DFT results

[r2SCAN+rVV10 with HSE06 band edges] F-43m CdS(110) on P31c Ge3N4(10-10): valence band offset ΔE_v (positive if lower in the substrate) = 0.206 eV, conduction band offset ΔE_c (positive if lower in the substrate) = -1.51 eV
[HSE06 + spin-orbit coupling] In₀.₆₂₅Al₀.₃₇₅As₀.₈₇₅Sb₀.₁₂₅/In₀.₀₆₂₅Ga₀.₉₃₇₅As₀.₇₅Sb₀.₂₅ heterostructure, coherently strained to (001)-oriented InP: conduction band offset ΔE_c (positive if lower in the first layer) = -0.0770 eV, valence band offset ΔE_v (positive if lower in the second layer) = -0.237 eV, theoretical bandgap of the first layer = 0.896 eV, theoretical bandgap of the second layer = 0.582 eV
[r2SCAN+rVV10] I4/mmm In(101) on I4/mmm TaNi2(110): ideal work of separation (W_sep) = 2.53 J m-2, smallest cross-interface atomic separation = 2.53 Å, work function difference (film minus the substrate) = -0.961 eV
[r²SCAN] triclinic Hf₃SnO₈(111) slab (P1): surface energy per unit area = 1.48 J m-2